Formula & Space group & System & Method & Calculated band gap [eV] \\
\hline
RbLiAgF6 & P-31c & - & mBEEF & 0.00 \\
Ti5WMn4 & P4/mmm & at a pressure of 4 GPa & DFT (LDA) & 0.00 \\